Crystal & Space group & Method & Mass density [g/cm3] & Formation energy ΔE$_{cp}$ relative to the most competing phases [meV atom⁻¹] & E$_{coh}$ [eV/atom] & DOS at E$_{F}$ [per eV per atom] \\
\hline
NaLa$_{3}$I$_{4}$ & P6$_{3}$mc & r2SCAN+rVV10 & 5.91 & 159 & 3.63 & 0.51 \\